isolated Mn⁰–Zr⁰ atom pair, lowest-energy electronic solution found, classical scattering integral over the repulsive part of the pair potential, energy as E_CM by scalar-relativistic r2SCAN (remark: not checked against measurements) → σ_m at 100 eV 3.53 Å², σ_m at 300 eV 2.32 Å², σ_m at 1000 eV 1.34 Å², σ_m at 3000 eV 0.686 Å²
Rh [Fm-3m, cubic], Ge on Rh's site at the 1/2⟨110⟩ 60° dislocation, b = 1/2⟨110⟩, line direction ⟨110⟩, slip plane (111), defect spacing of 8.0 Å along the line by RPBE on PBEsol geometries (remark: the same calculation in r2SCAN missed its lab check in other metals) → binding energy to the dislocation (positive = attractive) 0.37 eV
gas-phase ion-pair formation e⁻ + Sr(allyl)2 → Sr(allyl)⁺ + allyl⁻ + e⁻ by r2SCAN-D4//ωB97X-D3(BJ) (remark: not checked against measurements) → thermochemical onset at 0 K 6.85 eV
CuAl2 [I4/mcm], H migration by the interstitial mechanism by RPBE on rescaled r2SCAN geometries (remark: not checked against measurements; in at least one functional the barrier is too small to resolve) → [001] migration barrier ΔE_mig without zero-point vibrational energy (ZPVE) 0.09 eV, ZPE-corrected migration barrier in the [001] direction (ZPE from r2SCAN) 0.04 eV
reaction RuCp2(g) + Al(CH3)3(g) + 1.265 H2(g) → RuAl(s) + 37/17 CpH(g) + 36/17 CH4(g) by r2SCAN+rVV10//rev-vdW-DF2 (remark: this method missed its lab check, putting depositions too far uphill) → electronic reaction energy ΔE_r -2.22 eV, reaction Gibbs energy at 200 °C with all gaseous species at partial pressures of 1 bar -2.60 eV, reaction Gibbs energy at 300 °C with all gaseous species at partial pressures of 1 bar -2.72 eV, reaction Gibbs energy at 400 °C with all gaseous species at partial pressures of 1 bar -2.82 eV
monoclinic HfO2 [P2_1/c, monoclinic], F_O-V_O pair, 4-fold Hf-coordinated O site (mean distance 2.20 Å) and 3-fold Hf-coordinated O site (mean distance 2.08 Å), total magnetic moment 1 μB for q = +2 and 0 μB for q = +1, metastable configuration for q = +2 by HSE06 hybrid DFT (remark: the pair isn't bound at some charges; such energies were too low in their lab check) → vertical emission energy for radiative electron capture at charge state +2 1.31 eV, vertical optical transition energy for electron ionization at q = +1 3.31 eV
aqueous conversion of [Mg(NO3)(H2O)5]⁺ (octahedral, singlet, ligand bound by 1 O) to [Mg(NO3)(H2O)4]⁺ (octahedral, singlet, ligand bound by 2 O), balanced by liquid water; ligand, in any protonation state: nitrate by LC-ωPBE-D3(BJ)/SMD//B3LYP-D4 with no outer waters (remark: not checked against measurements) → standard Gibbs energy change (ΔG°, 25 °C) 0.2 kJ mol⁻¹
gaseous Ga(NCO)2⁻, anion of: bis(isocyanato)gallium by ωB97M-V//ωB97X-D3(BJ) → ground-state spin multiplicity (2S + 1) 1
reaction Ti(N(CH3)2)2(NH2)* → Ti(N(CH3)2)2(NH)* + H* on N/Ti-terminated TiN(100) by RPBE//rev-vdW-DF2 → E_a from the adsorbed reactant 0.72 eV
B-doped wurtzite GaN with B on 25% of cation sites, σ = 0, monodomain, single SQS configuration, Ga36B12N48 by r2SCAN meta-GGA (remark: not checked against measurements) → elastic stiffness constant C11 425 GPa, elastic stiffness constant C12 145 GPa, elastic stiffness constant C13 106 GPa, elastic stiffness constant C33 409 GPa, elastic stiffness constant C44 116 GPa
amorphous 3:1:2 indium-gallium-zinc oxide, O atom (bonded to 1 In, 1 Ga and 1 Zn; to 1 In, 2 Ga and 1 Zn without the defect; 2.74 Å from the defect) at an O vacancy (charge +2; the missing O was bonded to 2 In and 1 Zn; nearest metals Zn at 2.0 Å, In at 2.3 Å, In at 2.6 Å, Ga at 3.2 Å and Zn at 3.3 Å) by r2SCAN meta-GGA (remark: not checked against measurements; a learned potential made the glass; without the cell's charged background, about 0.2 eV higher per unit of positive charge; with the core hole its sign may differ) → O 1s BE shift (initial state only) vs. mean O BE of the defect-free film 0.52 eV, initial-state contribution to the O 1s binding energy shift, referenced to the same atom with no defect present 0.11 eV
TiN(001)/a-HfO2/TiN(001) MIM structure with 5.2 added oxygen atoms per nm², O atom (bonded to 2 Hf at 1.95 to 1.96 Å with an angle of 141°; 4.5 Å into the amorphous HfO2 from the electrode's outer plane) in a stack by LAK ΔSCF on r2SCAN geometries (remark: atoms' shifts narrowly missed their lab check; one small model of the interface; the stack has a lower, rebuilt form; the oxide's binding energies are probably too high) → O 1s core-level binding energy referenced to E_F and calibrated against one experimental peak 529.43 eV
aq. reaction producing HCl + SiH3F from HF + SiH3Cl, pure water as a continuum only, non-dissociated solutes at 1 mol/L by ωB97M-V/SMD//B3LYP-D4 (remark: checked against only a few measurements; the continuum hydrates HF too weakly) → Gibbs free energy of reaction at 25 °C -26.6 kJ mol⁻¹, reaction energy (electronic, no ZPE or thermal corrections) -22.4 kJ mol⁻¹
amorphous Al2O3 film surface with an areal OH density of 7.2/nm², reaction C4H12NOSi* + H* → C4H13NOSi at a full inhibitor layer of bis(dimethylamino)dimethylsilane (bound by SiMe2(NMe2)2 + H* → SiC4H12N* + C2H7N; 1.8 per nm²), in-plane cell area 1.11 nm² by transition-state theory on rev-vdW-DF2//r2SCAN+rVV10 (remark: r2SCAN+rVV10 missed its lab check on layers' densities and losses; one patch of a glass that a learned potential made; the slab has a lower form) → k_B T² d ln k_fwd/dT at 250 °C 0.27 eV, log10 of the forward rate constant in s⁻¹ at 250 °C 10.3, log10(k_rev/s⁻¹) at 250 °C 12.7, Arrhenius activation energy of the gaseous product's desorption step, 250 °C 1.15 eV, log10(k_des/s⁻¹) of the gaseous product at 250 °C 7.8
Al5Mo [R-3c], interstitial Al, Al-Al dumbbell on Al's site, lowest such form found by RPBE + dilute-defect thermodynamics (remark: not checked against measurements) → effective formation energy at 300 °C in the stoichiometric crystal 4.28 eV, effective formation energy at 300 °C with 0.2 at.% excess Al 4.15 eV, effective formation energy at 300 °C with 0.2 at.% excess Mo 4.65 eV
normal Ga-O bond near the interface of a-HfO2 on a-InGaZnO4, 1.4 Å into the amorphous InGaZnO4 from interface 1, total charge 0, reaction: among the atoms of Ga-O + H2, a step that breaks Ga-H, Ga-H and O-H and forms Ga-H, Ga-H and O-H by HISS (remark: one path at one site in one model; a more direct path may be much lower; not checked against measurements) → apparent activation energy relative to the separated neutral site and gas-phase H2 1.75 eV
a-RuSi, quenched from the melt by DFT (PBEsol) (remark: a learned potential made the glass) → DOS at the Fermi level 0.44 states/(eV atom), energy above the Pm-3m crystal 0.275 eV/atom
amorphous Al-Sn-Zn oxide (Al:Sn:Zn = 1:2:4) by HSE06 hybrid DFT (remark: a learned potential made the glass; not checked against measurements) → average effective electron mass 0.291 mₑ
beta-Ga2O3 [C2/m, monoclinic], Al_Ga-O_i pair, charge +1, spin 1/2, on the Ga site with 6 O at a mean 2.00 Å, about C1 symmetry, nucleus: Ga with 6 O at 1.91 to 2.09 Å, 2.91 Å from the atom with the most spin by PBEsol on HSE06 geometries (remark: the isotropic part lacks core polarization) → isotropic hyperfine parameter a(⁶⁹Ga) -23.9 MHz, ⁶⁹Ga anisotropic hyperfine parameter b (A∥ = a + 2b) -0.10 MHz
Ca and Hf co-doped wurtzite GaN (8.33% and 8.33% of cation sites, respectively), fully relaxed Ga40Ca4Hf4N48 supercell, one special quasi-random structure by r2SCAN+rVV10 → V per cation 24.07 Å^3, c-to-a ratio 1.601, average internal parameter u 0.3818
borophosphosilicate glass with a 3:2:14 molar ratio of boron to phosphorus to silicon (model composition Si28B6P4O75), reaction B-O + HCl → B-Cl + H-O of one molecule with one B-O bond, for cleavage of one 1.35 Å bond chosen for its low final-state energy, with attack on B bound to 3 O and the leaving O bridging 1 B and 1 Si at 134° by transition-state theory on r2SCAN+rVV10 (remark: not checked against measurements; the glass is a bond-switching model; the attacked bond doesn't fully break; no tunnelling or back reaction) → log10 prefactor (s⁻¹, incl. ZPE term, 900 °C) 12.6
single Rh adatom on a pseudomorphic Rh overlayer one atomic layer thick on Ru(0001) by r2SCAN+rVV10 (remark: the added element's arrangement is assumed) → nearest Rh neighbor distance in the transition-state geometry of the most favorable hop 2.43 Å, z_TS − z_top(clean) for the lowest-barrier hop 1.96 Å, Bader charge in the transition state (TS) of the easiest hop 0.02 e, size of the adatom's Hirshfeld spin moment at the activated state of the easiest hop 1.06 μB
clean Ge(111)-2×2 with adatoms, reaction SiH2Cl2(g) → SiHCl2* + H* (dissociative adsorption; SiHCl2 goes to the Ge rest atom and H to the Ge adatom) at an adatom and the nearest rest atom (bare Ge and bare Ge), 1.66 nm² cell by transition-state theory on RPBE//r2SCAN+rVV10 (remark: r2SCAN+rVV10 missed its lab check on barriers) → lg(r/s⁻¹) per free surface site, gas → TS, 1 Torr, 300 °C -8.2, lg(r/s⁻¹) per free surface site, gas → TS, 1 Torr, 400 °C -6.8, lg(r/s⁻¹) per free surface site, gas → TS, 1 Torr, 500 °C -5.8
amorphous InGaZnO4 (cooled at 270 K/ps), O atom (bonded to 3 In and 1 Zn at 2.00 to 2.22 Å), defect-free, quenched sample 6 by LAK on r2SCAN geometries (remark: such values missed their lab check; a learned potential made the glass; the sign means little, as η is near 1) → nuclear quadrupole coupling constant C_Q of ¹⁷O -1.70 MHz